{"formula": "indium gallium oxide (amorphous, 1 In per 5 Ga)", "case": "O atom (bonded to 1 In and 2 Ga; 3.41 Å from the defect) at interstitial H (charge -1; as H on metal; nearest metals Ga at 1.6 Å, In at 2.0 Å, In at 3.3 Å, Ga at 3.4 Å and Ga at 3.5 Å)", "xc": "HSE06 on r2SCAN geometries", "remark": "such values missed their lab check; a learned potential made the glass; usually not the lowest form at this charge", "oxygen-17 quadrupolar coupling C_Q [MHz]": 6.64}
{"formula": "a-In–Ga–Zn–O with cation ratio In:Ga:Zn = 2:1:3", "case": "O atom (bonded to 2 In, 1 Ga and 1 Zn at 1.88 to 2.26 Å), quenched, defect-free, sample ID 5", "xc": "HSE06 on r2SCAN geometries", "remark": "such values missed their lab check; a learned potential made the glass; the sign means little, as η is near 1", "oxygen-17 quadrupolar coupling C_Q [MHz]": -1.97}
{"formula": "gallium zinc oxide (amorphous, 2 Ga per 1 Zn)", "case": "O atom (bonded to 3 Ga and 1 Zn; to 2 Ga and 1 Zn without the defect; 3.62 Å from the defect) at interstitial H (charge -1; as a hydroxyl; nearest metals Ga at 2.5 Å, Zn at 2.5 Å, Ga at 2.5 Å, Ga at 2.7 Å and Ga at 2.8 Å)", "xc": "r²SCAN", "remark": "such values missed their lab check; a learned potential made the glass; metals trap two of the electrons; the sign means little, as η is near 1", "oxygen-17 quadrupolar coupling C_Q [MHz]": 3.86, "electric field gradient asymmetry parameter": 0.92}
{"formula": "amorphous Ga-Zn oxide (Ga:Zn = 5:1)", "case": "O atom (bonded to 3 Ga at 1.87 to 1.92 Å) (the lower in coupling of 2 such), defect-free, quenched sample 5", "xc": "HSE06 on r2SCAN geometries", "remark": "such values missed their lab check; a learned potential made the glass", "oxygen-17 quadrupolar coupling C_Q [MHz]": 5.42}
{"formula": "a-In–Ga–Zn–O with cation ratio In:Ga:Zn = 10:1:1", "case": "O atom (bonded to 2 In and 1 Ga at 1.84 to 2.14 Å), quenched, defect-free, sample ID 5", "xc": "HSE06 on r2SCAN geometries", "remark": "such values missed their lab check; a learned potential made the glass", "oxygen-17 quadrupolar coupling C_Q [MHz]": 4.93}
{"formula": "indium zinc oxide (amorphous, 1 In per 2 Zn)", "case": "O atom (bonded to 1 In and 3 Zn at 1.96 to 2.18 Å), quenched, defect-free, sample ID 4", "xc": "HSE06 on r2SCAN geometries", "remark": "such values missed their lab check; a learned potential made the glass", "oxygen-17 quadrupolar coupling C_Q [MHz]": -2.27}
{"formula": "amorphous In-Zn oxide (In:Zn = 1:3)", "case": "O atom (bonded to 1 In and 3 Zn; 2.87 Å from the defect) at an O vacancy with one H 3.4 Å away (charge -1; as H on metal; the missing O was bonded to 3 In and 1 Zn; the metals nearest to the vacant site are In at 1.7 Å, Zn at 2.0 Å, Zn at 2.2 Å, Zn at 2.7 Å and Zn at 3.0 Å)", "xc": "HSE06 on r2SCAN geometries", "remark": "such values missed their lab check; a learned potential made the glass; it may ionize in a larger cell; metals trap two of the electrons, and in HSE06 such forms are almost never as stable as charge +1", "oxygen-17 quadrupolar coupling C_Q [MHz]": 0.75}
{"formula": "gallium zinc oxide (amorphous, 1 Ga per 1 Zn)", "case": "O atom (bonded to 1 Ga and 3 Zn; 2.68 Å from the defect) at an O vacancy holding one H (charge +1; as H on metal; the missing O was bonded to 2 Ga and 1 Zn; nearest metals Ga at 1.6 Å, Ga at 2.0 Å, Zn at 2.5 Å, Zn at 3.1 Å and Zn at 3.3 Å)", "xc": "LAK on r2SCAN geometries", "remark": "such values missed their lab check; a learned potential made the glass; the sign means little, as η is near 1", "oxygen-17 quadrupolar coupling C_Q [MHz]": 2.39}
{"formula": "a-InGaZnO4 (cooling rate 3 K/ps)", "case": "O atom (neighbours Ga at 1.85 Å (which has 4 O), Ga at 1.90 Å (3 O), In at 2.16 Å (5 O); 2.93 Å from the defect) at an O vacancy (charge 0; the missing O was bonded to 1 In, 1 Ga and 1 Zn; nearest metals Ga at 1.6 Å, Zn at 1.6 Å, In at 1.9 Å, Ga at 3.5 Å and Ga at 3.6 Å)", "xc": "LAK on r2SCAN geometries", "remark": "such values missed their lab check; a learned potential made the glass", "oxygen-17 quadrupolar coupling C_Q [MHz]": 5.37, "electric field gradient asymmetry parameter": 0.56}
{"formula": "a-In–Ga–Zn–O with cation ratio In:Ga:Zn = 1:2:1", "case": "O atom (of a hydroxyl; neighbours Ga at 1.85 Å (which has 4 O), Zn at 2.10 Å (4 O), Zn at 2.23 Å (3 O); H at 1.017 Å; 1.02 Å from the defect) at interstitial H (charge -1; as a hydroxyl; nearest metals Ga at 2.2 Å, Zn at 2.4 Å, Zn at 2.5 Å, Ga at 2.5 Å and Zn at 2.6 Å)", "xc": "HSE06 on r2SCAN geometries", "remark": "such values missed their lab check; a learned potential made the glass; metals trap two of the electrons, and in HSE06 such forms are almost never as stable as charge +1; includes a lasting rearrangement of the glass", "oxygen-17 quadrupolar coupling C_Q [MHz]": 4.64, "electric field gradient asymmetry parameter": 0.76}
{"formula": "a-In–Ga–Zn–O with cation ratio In:Ga:Zn = 5:1:6", "case": "O atom (bonded to 3 In; 2.85 Å from the defect) at an O vacancy holding one H (charge +1; as H on metal; the missing O was bonded to 3 In and 1 Ga; nearest metals Ga at 1.7 Å, In at 2.4 Å, In at 2.4 Å, In at 2.8 Å and Zn at 3.5 Å)", "xc": "r²SCAN", "remark": "such values missed their lab check; a learned potential made the glass", "oxygen-17 quadrupolar coupling C_Q [MHz]": 5.23, "electric field gradient asymmetry parameter": 0.48}
{"formula": "indium gallium oxide (amorphous, 1 In per 1 Ga)", "case": "O atom (bonded to 2 In and 2 Ga; 3.05 Å from the defect) at interstitial H (charge -1; as H on metal; nearest metals Ga at 1.8 Å, In at 2.1 Å, In at 2.3 Å, In at 3.0 Å and Ga at 3.3 Å)", "xc": "LAK on r2SCAN geometries", "remark": "such values missed their lab check; a learned potential made the glass; usually not the lowest form at this charge", "oxygen-17 quadrupolar coupling C_Q [MHz]": -2.68}
{"formula": "indium gallium oxide (amorphous, 1 In per 2 Ga)", "case": "O atom (bonded to 3 Ga; 3.75 Å from the defect) at interstitial H (charge -1; as H on metal; nearest metals Ga at 1.8 Å, In at 2.0 Å, In at 2.1 Å, Ga at 3.0 Å and Ga at 3.6 Å)", "xc": "LAK on r2SCAN geometries", "remark": "such values missed their lab check; a learned potential made the glass; usually not the lowest form at this charge", "oxygen-17 quadrupolar coupling C_Q [MHz]": 4.75}
{"formula": "indium zinc oxide (amorphous, 2 In per 1 Zn)", "case": "O atom (bonded to 2 In and 2 Zn at 2.04 to 2.24 Å), quenched, defect-free, sample ID 7", "xc": "r²SCAN", "remark": "such values missed their lab check; a learned potential made the glass", "oxygen-17 quadrupolar coupling C_Q [MHz]": 1.82, "electric field gradient asymmetry parameter": 0.77}
{"formula": "a-In–Ga–Zn–O with cation ratio In:Ga:Zn = 2:3:1", "case": "O atom (bonded to 2 In and 2 Ga; 3.19 Å from the defect) at an O vacancy (charge +2; the missing O was bonded to 2 In and 1 Ga; nearest metals In at 2.1 Å, In at 2.4 Å, Ga at 2.8 Å, Ga at 3.1 Å and Zn at 3.3 Å)", "xc": "HSE06 on r2SCAN geometries", "remark": "such values missed their lab check; a learned potential made the glass; includes a lasting rearrangement of the glass", "oxygen-17 quadrupolar coupling C_Q [MHz]": 4.23}
{"formula": "amorphous Ga2O3 (a-Ga2O3)", "case": "O atom (neighbours Ga at 1.91 Å (which has 5 O), Ga at 1.96 Å (5 O), Ga at 1.99 Å (5 O); 2.78 Å from the defect) at interstitial H (charge -1; as H on metal; nearest metals Ga at 1.5 Å, Ga at 2.5 Å, Ga at 2.8 Å, Ga at 3.0 Å and Ga at 3.2 Å)", "xc": "r²SCAN", "remark": "such values missed their lab check; a learned potential made the glass; usually not the lowest form at this charge; includes a lasting rearrangement of the glass", "oxygen-17 quadrupolar coupling C_Q [MHz]": 3.87, "electric field gradient asymmetry parameter": 0.65}
{"formula": "a-In–Ga–Zn–O with cation ratio In:Ga:Zn = 3:1:1", "case": "O atom (bonded to 2 In and 2 Ga; 4.00 Å from the defect) at an O vacancy holding one H (charge -1; as H on metal; the missing O was bonded to 2 In and 2 Zn; nearest metals Zn at 1.7 Å, Zn at 1.9 Å, In at 2.4 Å, Zn at 2.5 Å and Ga at 3.2 Å)", "xc": "r²SCAN", "remark": "such values missed their lab check; a learned potential made the glass; it may ionize in a larger cell; metals trap two of the electrons, and in HSE06 such forms are almost never as stable as charge +1; includes a lasting rearrangement of the glass", "oxygen-17 quadrupolar coupling C_Q [MHz]": -1.99, "electric field gradient asymmetry parameter": 0.48}
{"formula": "a-In–Ga–Zn–O with cation ratio In:Ga:Zn = 1:4:1", "case": "O atom (bonded to 1 In and 2 Ga; 3.03 Å from the defect) at an O vacancy (charge 0; the missing O was bonded to 1 In, 2 Ga and 1 Zn; nearest metals Ga at 1.5 Å, Zn at 1.8 Å, In at 2.3 Å, Ga at 2.8 Å and Zn at 3.1 Å)", "xc": "HSE06 on r2SCAN geometries", "remark": "such values missed their lab check; a learned potential made the glass", "oxygen-17 quadrupolar coupling C_Q [MHz]": 4.38}
{"formula": "amorphous Ga-Zn oxide (Ga:Zn = 1:5)", "case": "O atom (bonded to 1 Ga and 2 Zn; 1.76 Å from the defect) at interstitial H (charge +1; as a hydroxyl; nearest metals Zn at 2.4 Å, Ga at 2.5 Å, Zn at 2.6 Å, Zn at 2.6 Å and Zn at 2.8 Å)", "xc": "HSE06 on r2SCAN geometries", "remark": "such values missed their lab check; a learned potential made the glass; includes a lasting rearrangement of the glass", "oxygen-17 quadrupolar coupling C_Q [MHz]": 3.97}
{"formula": "indium gallium oxide (amorphous, 2 In per 1 Ga)", "case": "O atom (bonded to 3 In and 1 Ga; 3.66 Å from the defect) at an O vacancy (charge +2; the missing O was bonded to 4 In; nearest metals In at 2.2 Å, In at 2.4 Å, In at 2.6 Å, In at 2.7 Å and In at 3.5 Å)", "xc": "r²SCAN", "remark": "such values missed their lab check; a learned potential made the glass", "oxygen-17 quadrupolar coupling C_Q [MHz]": 1.85, "electric field gradient asymmetry parameter": 0.82}
{"formula": "amorphous In2O3 (a-In2O3)", "case": "O atom (bonded to 4 In; 2.55 Å from the defect) at two interstitial H from a split H2 (charge 0; as one H on metal and a hydroxyl; the metals nearest to either H are In at 1.9 Å, In at 2.1 Å, In at 2.6 Å, In at 2.6 Å and In at 3.1 Å)", "xc": "r²SCAN", "remark": "such values missed their lab check; a learned potential made the glass; includes a lasting rearrangement of the glass; the sign means little, as η is near 1", "oxygen-17 quadrupolar coupling C_Q [MHz]": 2.17, "electric field gradient asymmetry parameter": 0.92}
{"formula": "a-In–Ga–Zn–O with cation ratio In:Ga:Zn = 5:1:3", "case": "O atom (bonded to 2 In and 2 Zn; 3.40 Å from the defect) at interstitial H (charge -1; as H on metal; nearest metals Zn at 1.7 Å, In at 1.9 Å, Zn at 2.6 Å, In at 3.2 Å and In at 3.3 Å)", "xc": "LAK on r2SCAN geometries", "remark": "such values missed their lab check; a learned potential made the glass; usually not the lowest form at this charge; includes a lasting rearrangement of the glass", "oxygen-17 quadrupolar coupling C_Q [MHz]": -2.07}
{"formula": "indium gallium oxide (amorphous, 3 In per 1 Ga)", "case": "O atom (bonded to 3 Ga; 3.08 Å from the defect) at an O vacancy holding one H (charge +1; as H on metal; the missing O was bonded to 3 In and 1 Ga; nearest metals In at 2.1 Å, In at 2.1 Å, Ga at 2.4 Å, In at 2.6 Å and In at 3.6 Å)", "xc": "LAK on r2SCAN geometries", "remark": "such values missed their lab check; a learned potential made the glass", "oxygen-17 quadrupolar coupling C_Q [MHz]": 4.88}
{"formula": "a-In–Ga–Zn–O with cation ratio In:Ga:Zn = 1:3:6", "case": "O atom (bonded to 2 In and 1 Ga; 3.10 Å from the defect) at an O vacancy holding two H (charge +2; as one H on metal and a hydroxyl; the missing O was bonded to 2 Ga and 1 Zn; nearest metals Ga at 1.8 Å, Ga at 1.9 Å, Zn at 2.6 Å, Zn at 3.2 Å and Ga at 3.4 Å)", "xc": "HSE06 on r2SCAN geometries", "remark": "such values missed their lab check; a learned potential made the glass", "oxygen-17 quadrupolar coupling C_Q [MHz]": 4.06}